## Ca₁₀Si₆F (I4̄2m)
r2SCAN results
bulk modulus B0: 46 GPa

## YFe₂Si₂ (I4/mmm)
r2SCAN results
bulk modulus B0: 130 GPa